Computed values

GeSiCSn (P3m1, No. 156), N(C), x_N = 11.1% | r2SCAN+rVV10 | density of states within about 0.4 eV of the Fermi energy: 0.105 states/eV per atom
SnSi2Ge3 (P3m1, No. 156) | PBE | density of states within about 0.4 eV of the Fermi energy: 0.078 states/eV per atom
MgAu2SiO4 (P-3m1, No. 164), neutral Mg(Au), periodic cell with 32 atoms | PBE (remark: doubtful) | density of states within about 0.4 eV of the Fermi energy: 0.313 states/eV per atom
ordered Ta1.5Nb1.5CN2 (Cm, No. 8) | PBEsol | density of states within about 0.4 eV of the Fermi energy: 0.335 states/eV per atom
WCrSi4 (C2/m, No. 12) | r2SCAN | density of states within about 0.4 eV of the Fermi energy: 0.118 states/eV per atom
Si3CGe2 (P3m1, No. 156), neutral V(Ge) (site 2 of 2), periodic cell with 24 atoms | optB88-vdW | density of states within about 0.4 eV of the Fermi energy: 0.251 states/eV per atom
A15 Cr3Si, As(Si), sublattice concentration 1/8 | PBEsol | density of states within about 0.4 eV of the Fermi energy: 0.693 states/eV per atom
Li2Pt3SN8 (R-3m, No. 166) | RPBE | density of states within about 0.4 eV of the Fermi energy: 0.585 states/eV per atom
SbVSe4 (P-6m2, No. 187), Cl(Se) (next to 3 Sb), x_Cl = 25% | LDA | density of states within about 0.4 eV of the Fermi energy: 0.399 states/eV per atom | spin polarisation in the vicinity of the Fermi level: -14.47 % | total spin magnetic moment of the cell: 0.821 μB | largest atomic spin magnetic moment: 0.812 μB
Mo3ReS7Te (P3m1, No. 156), neutral V(S) (site 6 of 7), periodic cell with 36 atoms | rev-vdW-DF2 | density of states within about 0.4 eV of the Fermi energy: 0.251 states/eV per atom
LiIn3 (Pm-3m), Zn substituting for In, 1 in 24 | AM05 (remark: doubtful) | density of states within about 0.4 eV of the Fermi energy: 0.342 states/eV per atom
ordered Ta0.5Nb0.5N (P-6m2, No. 187), neutral V(Ta), periodic cell with 36 atoms | PBE | density of states within about 0.4 eV of the Fermi energy: 0.184 states/eV per atom